Computed values

HISS predicts that gold on the rhodium site (Au_Rh) in Rh3BaB2 (P6/mmm) (1 in 18) has an electronic density of states near the Fermi level (within about 0.4 eV) of 0.210 states/eV per atom. DFT (LDA) predicts that mercury on the gallium site (Hg_Ga) in BiGaZr6 (Pm-3) (1 in 4) has an electronic density of states near the Fermi level (within about 0.4 eV) of 1.205 states/eV per atom. vdW-DF2 gives a neutral Ni vacancy in ZrTi2NiSi4 (Pm) (32-atom cell) an electronic density of states near the Fermi level (within about 0.4 eV) of 0.573 states/eV per atom. optB86b-vdW predicts that Sb substituting for Ge (next to 4 Sn) in SnGe2 (I-4m2) (1 in 20) has an electronic density of states near the Fermi level (within about 0.4 eV) of 0.165 states/eV per atom. DFT-PBEsol predicts that gold on the palladium site (Au_Pd) (site 3 of 3) in Sn3Pd4Sr2As (P-4m2) (1 in 16) has an electronic density of states near the Fermi level (within about 0.4 eV) of 0.483 states/eV per atom. DFT (LDA) predicts that neutral interstitial carbon (C_i) in VTiCSi (Pmm2) (32-atom cell) (remark: doubtful: the average over energy may be far from the value at the Fermi level itself, and can even change the other way) has an electronic density of states near the Fermi level (within about 0.4 eV) of 0.603 states/eV per atom. DFT-r2SCAN predicts that gallium on the indium site (Ga_In) (12-fold site) in In5ZnCa (P4/mmm) (1 in 20) has an electronic density of states near the Fermi level (within about 0.4 eV) of 0.401 states/eV per atom. DFT-HSE06 predicts that a neutral Te vacancy (site 3 of 4) in Th7Te12 (P-6) (38-atom cell) has an electronic density of states near the Fermi level (within about 0.4 eV) of 0.282 states/eV per atom. DFT (LDA) predicts that a neutral vacancy on the indium sublattice (V_In) in cubic InSc3 (32-atom cell) has an electronic density of states near the Fermi level (within about 0.4 eV) of 1.570 states/eV per atom. DFT-PBEsol gives neutral antisite scandium on the tellurium sublattice (Sc_Te) (site 2 of 3) in Sc4SiTe3 (P2/c) (32-atom cell) an electronic density of states near the Fermi level (within about 0.4 eV) of 0.576 states/eV per atom. DFT-r2SCAN predicts that a neutral B interstitial in TaMo2RuGe8 (Pm) (24-atom cell) has an electronic density of states near the Fermi level (within about 0.4 eV) of 0.276 states/eV per atom. SOGGA predicts that zirconium on the niobium site (Zr_Nb) (next to 3 C and 3 N) in Nb2TaCN2 (P-6m2) (1 in 16) has an electronic density of states near the Fermi level (within about 0.4 eV) of 0.349 states/eV per atom. optB88-vdW predicts that MgPt2In (P4/mmm) has an electronic density of states near the Fermi level (within about 0.4 eV) of 0.309 states/eV per atom. AM05 predicts that oxygen on the carbon site (O_C) (site 1 of 2) in Hf8C4N (R-3m) (1 in 8) has an electronic density of states near the Fermi level (within about 0.4 eV) of 0.358 states/eV per atom. DFT (LDA) predicts that ZrMoSeTe3 (P3m1) has an electronic density of states near the Fermi level (within about 0.4 eV) of 0.401 states/eV per atom. DFT-HSE06 gives neutral hydrogen in an interstitial position (H_i) in Co7P4 (P-6m2) (33-atom cell) (remark: doubtful: the cells may be in different spin or electronic states, so their differences needn't come from the stated change) an electronic density of states near the Fermi level (within about 0.4 eV) of 0.208 states/eV per atom, a spin polarization P close to the Fermi level of 16.73 %, a total spin moment per cell of 12.41 Bohr magnetons and a maximum spin magnetic moment on a single atom of 1.542 Bohr magnetons. mBEEF predicts that neutral antisite titanium on the nickel sublattice (Ti_Ni) in AlNiPdTi (F-43m) (32-atom cell) has an electronic density of states near the Fermi level (within about 0.4 eV) of 0.658 states/eV per atom, a spin polarization P close to the Fermi level of -4.16 %, a total spin moment per cell of 4.635 Bohr magnetons and a maximum spin magnetic moment on a single atom of 1.409 Bohr magnetons. TM predicts that Zr6RhBi2 (P-62m) has an electronic density of states near the Fermi level (within about 0.4 eV) of 0.838 states/eV per atom. DFT-HSE06 predicts that Hg substituting for In (10-fold site) in Zn2In3 (P63/mmc) (1 in 18) has an electronic density of states near the Fermi level (within about 0.4 eV) of 0.340 states/eV per atom. DFT-r2SCAN predicts that Sn substituting for In (site 2 of 2) in Y12In3Al (P4/mmm) (1 in 6) has an electronic density of states near the Fermi level (within about 0.4 eV) of 1.188 states/eV per atom. rev-vdW-DF2 predicts that a neutral vacancy on the hafnium sublattice (V_Hf) (next to 3 S) in Hf3SSeTe4 (P3m1) (36-atom cell) (remark: doubtful: the cell, or its vacuum, may be too small for this result) has an electronic density of states near the Fermi level (within about 0.4 eV) of 0.246 states/eV per atom. DFT-PBEsol predicts that hafnium on the titanium site (Hf_Ti) in beta-AuTi3 (1 in 24) has an electronic density of states near the Fermi level (within about 0.4 eV) of 1.080 states/eV per atom. DFT-PBEsol gives a neutral vacancy on the strontium sublattice (V_Sr) (next to 1 Au, 8 Sn and 5 Sr) in Sn5Au2Sr5 (C2/m) (36-atom cell) an electronic density of states near the Fermi level (within about 0.4 eV) of 0.593 states/eV per atom. DFT-PBEsol predicts that PdAgF4 (C2/c) has an electronic density of states near the Fermi level (within about 0.4 eV) of 0.446 states/eV per atom.